First-principles data

(10-10) Hf$_2$Pt$_3$Zn surface [P-3m1] by DFT-r2SCAN → surface energy 1.58 J/m2